r2SCAN run on SrZr(AsO4)2 (C2/m) finished: bandgap (r2SCAN, SOC not included) = 4.19 eV
r2SCAN run on Ba11Ir4O24 (I41/a, No. 88) finished: volume per atom = 16.1 Å³/atom